{"compound": "ZrCp(NMe2)3 adsorbed on bare Cu(100)", "system": "coverage 0.99 per nm², intact", "method": "rev-vdW-DF2", "shortest bond length between an N atom of the adsorbate and an Cu atom of the surface [Å]": 2.19}